crystal  space group  case  theory  maximum atom-resolved spin moment [μB]
Co3AuSb8  R-3  -  PBE  0.000
PbMnI4  R-3m  -  PBE+D3(BJ)  4.472
EuCdZnP2  P3m1  biaxially strained by -1.5% in the (11-20) plane  PW91  6.722
RbMn3F12  I4/m  -  r2SCAN  4.540